Computed values

Compound & System & Functional & Remark & Result \\
\hline
amorphous InGaZnO_x (In/Ga/Zn molar ratio 5/1/6) & O atom (neighbours In at 2.09 Å (which has 5 O), In at 2.15 Å (6 O), In at 2.36 Å (5 O), In at 2.41 Å (5 O); 3.05 Å from the defect) at an O vacancy (charge +1; the missing O was bonded to 2 In and 2 Zn; nearest metals In at 2.0 Å, Zn at 2.0 Å, In at 2.5 Å, Zn at 2.7 Å and Zn at 3.1 Å) & HSE06 on r2SCAN geometries & not checked against measurements; a learned potential made the glass; it may ionize in a larger cell; this form is never the stable one in HSE06 & isotropic component of the ¹⁷O hyperfine tensor -105 MHz; oxygen-17 principal hyperfine parameter A of smallest magnitude -97.0 MHz; ¹⁷O hyperfine tensor eigenvalue of second-largest magnitude -98.0 MHz; principal ¹⁷O hyperfine coupling constant of largest magnitude -119 MHz \\
gaseous TiCl4(PMe3)⁺ & doublet, cation of: tetrachloro(trimethylphosphine)titanium & ωB97X-D3(BJ) & - & vibrational zero-point energy 3.276 eV \\